Simulation summary

Within PBEsol ΔSCF on r²SCAN+rVV10 geometries, a surface Hf atom (bonded to 5 O and F, and to F of the adsorbate; 3.2 Å below the adsorbate-free surface's top heavy atom) beside reacted HF (split into F (on Hf) and H (on O)) on amorphous HfO2 with 6.7 F per nm² (coverage 0.84 per nm²) (remark: its lab check passed, but had no case like this; one small patch, and a learned potential made the glass; the surface is metastable, as it has a lower form; other products may be lower; less sure for a transition metal in a compound) is found to have a core-level Hf 4f7/2 binding-energy shift (relative to the substrate's own line) of 0.47 eV.
A H_{i}-Ca_{Al} pair in α-aluminum(III) oxide (charge state +1, total spin 1/2, approximate point group C1) was studied in DD-PBE0 on HSE06 geometries, where its net spin on all the Al atoms equals -0.02 electrons, its net spin on all the Ca atoms equals 0.01 electrons, its net spin on all the H atoms equals 0.00 electrons and its net spin on all the O atoms equals 1.00 electrons.
Within PBEsol, a perfect crystal of hcp Ru ((30-31) planes pulled apart along their normal at 0 K, in-plane lattice constrained, no shear, smallest repeat cell with slip ruled out, positive for tension) is found to have a normal stress (at 30% strain) of 45.2 GPa.
Within harmonic transition-state theory on r²SCAN+rVV10//rev-vdW-DF2, the reaction Rh(acac)(cod)* → Rh(cod)* + acac* on Rh(111) precovered with 2.5 CH3 per nm² (1.57 nm² cell, acac: acetylacetonate, cod: 1,5-cyclooctadiene) (remark: the same calculation in rev-vdW-DF2 missed its lab check on clean surfaces' barriers; the layer rearranges into a higher form than its reference, and a lower one may exist; the search may have missed a lower arrangement of the layer; DFT didn't follow the whole path; the slab's lower magnetic state isn't used; may be too fast, as any rise to the separated fragments isn't counted) is found to have a log10 of the forward rate constant in s⁻¹ (200 °C) of 7.4, a log10 of the forward rate constant in s⁻¹ (300 °C) of 8.5 and a log10 of the forward rate constant in s⁻¹ (400 °C) of 9.3.
the elementary step Co(CH3CH(CH3)NCHCNCH(CH3)CH3)(ads) → Co(ads) + CH3CH(CH3)NCHCNCH(CH3)CH3(ads) on the mixed Co/Si-terminated CoSi2(110) surface was studied in RPBE//rev-vdW-DF2 (remark: an earlier saddle may be higher), where its activation barrier from the adsorbed reactant equals 0.19 eV.
Within r²SCAN, an O atom (bonded to 3 In and 1 Zn; 3.58 Å from the defect) at an O vacancy (charge 0; the missing O was bonded to 1 In, 1 Ga and 2 Zn; nearest metals Ga at 1.5 Å, Zn at 1.7 Å, Zn at 2.1 Å, In at 2.4 Å and Zn at 3.4 Å) in a-In–Ga–Zn–O with cation ratio In:Ga:Zn = 4:2:3 (remark: not checked against measurements; a learned potential made the glass; with the core hole its sign may differ) is found to have an initial-state O 1s binding-energy shift (relative to its element's mean in the defect-free film) of 0.31 eV and an initial-state O 1s binding-energy shift (relative to the same atom without the defect) of -0.02 eV.
Within optB88-vdW//rev-vdW-DF2, the reaction C6H6* → cyclo[CCHCHCHCHCH]* + H* on Ru/Si-terminated CsCl-type RuSi(110) precovered with 14.4 Si per nm² (in-plane cell area 0.97 nm²) (remark: the same calculation in rev-vdW-DF2 missed its lab check on clean surfaces' barriers) is found to have an activation barrier from the adsorbed reactant of 1.45 eV and an energy of the transition state relative to the gas-phase reactant of 0.81 eV.
Within r²SCAN, interstitial F at the coincidence interface of Al3Sc(111) with N-terminated WC-type TaN(0001) (one solute atom per 0.87 nm², matched at 1:4 surface cells, rotated by 0°, TaN strained by -1.6% and -1.6%) (remark: this method missed its lab check; an idealized interface, with no sites tried inside the TaN; the fracture surfaces are metastable; the conductor would break within itself first) is found to have a Rice-Wang change in the work of separation per solute atom (negative if embrittling) (solute on the TaN fracture surface) of -2.31 eV and a change in the work of separation per area (solute on the TaN fracture surface) of -0.43 J/m².
Within optB88-vdW//rev-vdW-DF2, the reaction Ni(acac)2(g) + 23/2 O2(g) → Ni(s) + 10 CO2(g) + 7 H2O(g) (acac: acetylacetonate) (remark: this method missed its lab check, putting depositions too far uphill) is found to have an electronic reaction energy of -46.92 eV, a reaction free energy with each gas at 1 bar (200 °C) of -49.56 eV, a reaction free energy with each gas at 1 bar (300 °C) of -50.15 eV and a reaction free energy with each gas at 1 bar (400 °C) of -50.73 eV.
The reaction OH* + NH3 → NH2* + H2O (surface group's replacement) on hydroxylated rutile SnO2 (110) surface with terminal and bridging OH densities of 4.7 and 4.7 nm⁻² respectively (A = 1.29 nm² per surface cell) was studied in RPBE//r²SCAN+rVV10 (remark: not checked against measurements; sensitive to the slab's thickness), where its activation barrier (from the adsorbed state) equals 2.47 eV, its transition-state energy (relative to the separated reactants) equals 2.27 eV and its reverse barrier (from the adsorbed products) equals 2.02 eV.
Within PW6B95-D3(BJ)//ωB97X-D3(BJ), the gas-phase ligand exchange HfHI3 + SiH4 → HfH2I2 + SiH3I (remark: not checked against measurements; the saddle lies below the separated products) is found to have an activation enthalpy at 298 K (from separated reactants, singlet path) of 72.0 kJ/mol.
zinc monosulfide (F-43m) (pure shear stress on the (111) plane in the [11-2] direction) was studied in r²SCAN, where its strain normal to the plane (at 1.4% shear strain) equals 0.0 %, its strain normal to the plane (at 3.5% shear strain) equals 0.0 %, its strain normal to the plane (at 7% shear strain) equals 0.0 %, its strain normal to the plane (at 10.5% shear strain) equals -0.1 %, its strain normal to the plane (at 14% shear strain) equals -0.2 % and its strain normal to the plane (at 17.5% shear strain) equals -0.3 %.
Within r²SCAN+rVV10, the etch step (*Ge)(*GeF)GeF2 + HF(g) → (*Ge)GeF3 + *GeHF (HF breaking the Ge-Ge chain bond; once the site has reacted with 1 F2) on Ge(110) with a monolayer of F (one on each outermost Ge atom) (simulation cell of 1.36 nm²) (remark: this method missed its lab check on barriers) is found to have an activation barrier (from the adsorbed state) of 1.42 eV, a transition-state energy (relative to the separated reactants) of 0.95 eV and a reverse barrier of 1.46 eV.
AlH2Cl adsorbate on Ni2Al3(10-11), Al-terminated was studied in rev-vdW-DF2 (remark: this method missed its lab check), where its adsorption energy (negative if bound) equals -2.32 eV and its formation energy (against Al(s), HCl(g) and H2(g)) equals -2.50 eV.
A Mo_{i} center in moly disilicide (I4/mmm) was studied in PBEsol + transition-state theory with r²SCAN vibrations (remark: the same calculation in r2SCAN missed its lab check on diffusion in compounds; its lowest form is Mo on Si's site plus Si interstitial; a lower path may exist), where its log10 of the defect's own diffusion coefficient in cm²/s at 300 °C (in the basal plane) equals -11.5.
Within PBEsol ΔSCF on r²SCAN+rVV10 geometries, an N atom (in C12H30MoN4; bonded to 2 C and Mo) of reacted Mo(NtBu)2(NMe2)2 (split into C10H24MoN3 (on W) and C2H6N (on W)) on bare (110)-oriented tungsten surface (adsorption density 0.67 nm⁻²) (remark: not checked against measurements; other products may be lower) is found to have a core-level N 1s binding-energy shift (relative to N bonded to 2 C and Mo in gaseous Mo(NtBu)2(NMe2)2, after adding the adsorbate-free surface's work function) of -0.34 eV.
monoclinic ZrO2 (space group P21/c) with cerium at a cation fraction of 12.5% filling one adjacent cation plane after another, the planes being normal to the polar phase's a axis (no applied stress or strain, modeled with a Zr28Ce4O64 cell) was studied in HSE06, where its mean static permittivity (at fixed strain) equals 20.8, its lowest principal static permittivity (at fixed strain) equals 17.8, its middle principal static permittivity (at fixed strain) equals 21.4 and its highest principal static permittivity (at fixed strain) equals 23.2.
Within PBEsol on HSE06 geometries, Ge on Zr's site next to Nb on Zr's site in monoclinic ZrO2 (P21/c) (charge -2, spin 1/2, about C1 symmetry, nucleus: Ge with 3 O at 1.95 to 2.02 Å, part of the defect, 3.09 Å from the atom with the most spin) (remark: the isotropic part lacks core polarization) is found to have an isotropic ⁷³Ge hyperfine coupling a of 5.03 MHz and an axial ⁷³Ge hyperfine coupling b (A∥ = a + 2b) of -0.29 MHz.
An N atom (bonded to 1 Al at 1.91 Å and 3 Ga at 1.94 to 1.96 Å; 3.2 Å from the defect's centre; 4.1 Å into the Al0.25Ga0.75N from the interface at the N face (000-1) of GaN) at an N vacancy (charge +1; 4.1 Å into the Al0.25Ga0.75N from the interface at the N face (000-1) of GaN) in a stack of Al0.25Ga0.75N grown pseudomorphically on GaN(0001) was studied in r²SCAN ΔSCF on HSE06 geometries (remark: atoms' shifts narrowly missed their lab check; one small model of the interface; the alloy is an ordered stand-in), where its core-level N 1s binding-energy shift (relative to the same atom without the defect) equals 0.37 eV.
Within r²SCAN, an In atom (bonded to 6 O at 2.12 to 2.30 Å) in a-In–Ga–Zn–O with cation ratio In:Ga:Zn = 5:1:6 (sample 5, generated by quenching, no defect introduced) (remark: such values missed their lab check, which had only other elements; a learned potential made the glass) is found to have a quadrupole coupling C_Q of ¹¹⁵In of 126 MHz and a field-gradient asymmetry η of 0.60.
the reaction of Ga(C2H5)(NH2)2 with NH3 to form Ga(NH2)3 and C2H6 in the gas phase was studied in PBE0-D3(BJ)//ωB97X-D3(BJ) (remark: the same calculation in ωB97M-V missed its lab check on activation energies), where its activation enthalpy at 298 K (from separated reactants, singlet path) equals 93.3 kJ/mol.
The ligand transfer F* + Ga(NMe2)3 → NMe2* + GaF(NMe2)2, which hands NMe2 to a top In atom (originally bonded to 6 F) on (01-12) facet of InF3 (surface area of 1.17 nm² per cell) was studied in HSE06-D3(BJ)//r²SCAN+rVV10 (remark: r2SCAN+rVV10 missed its lab check on barriers; a higher saddle may lie on the way; a lower path may exist; a structure isn't fully relaxed; its electronic state is in doubt; the product has a lower form; the saddle may be that of another motion), where its overall barrier (largest rise from any state to a later one, desorption included) equals 4.10 eV.
Within r²SCAN+rVV10, the band of the bend of OH bonded to Si (one mode per cell) at the reacting site after the step O-H* + MoO2Cl2 → O-MoO2Cl* + HCl on Si(100)-(2×1), with one OH and one H on each dimer, and every OH on the same side of the row (1.2 nm² cell) (remark: not checked against measurements; the product may have lower forms) is found to have an infrared intensity (per cell, field normal to the surface) of 24 km/mol.
migration of the complex of substitutional P and a vacancy on Al sites along the Σ3 (111) symmetric tilt grain boundary about [1-10] in CsCl-structured IrAl was studied in r²SCAN (remark: not checked against measurements), where its migration barrier (along [1-10]) equals 1.81 eV, its migration barrier (along [11-2]) equals 1.81 eV, its migration barrier in the easiest direction minus the bulk's equals -0.82 eV and its migration barrier in the easiest direction minus the bulk's, plus the segregation energy equals -1.46 eV.